Computed values

| compound | symmetry | case | method | result |
|---|---|---|---|---|
| BiYO$_3$ | P$\bar{3}$m1 | superlattice with a 2 + 2 repeat | r2SCAN | harmonic mean of the directional hole effective masses 0.978 m_e; shear modulus (VRH average) 37.56 GPa; E$_{Hill}$ 103.5 GPa; c$_{11}$ 216.8 GPa; c$_{12}$ 138.9 GPa; c$_{13}$ 102.3 GPa |
| CoW | Pmma | - | PBEsol | density 15.84 g/cc; mean nearest-neighbour distance 2.573 Å; a-axis length 4.248 Å; length of lattice vector b 2.638 Å; unit cell dimension c 4.541 Å; avg. distance from W to its 12 NNs 2.628 Å |
| Zn$_2$MgCaO$_2$S$_2$ | P3m1 | superlattice with a 1 + 1 repeat | HSE06 | formation enthalpy -1.78 eV/atom |
| Pt$_6$PdCoSi$_2$Ge$_2$ | Pm | superlattice with a 1 + 1 repeat | r2SCAN | computed band gap 0.00 eV |